According to DFT-PBEsol, Ti₂Si₃C₅ (P3m1) (remark: doubtful: it includes the strain energy of another functional's geometry) has a formation energy of -0.12 eV/atom.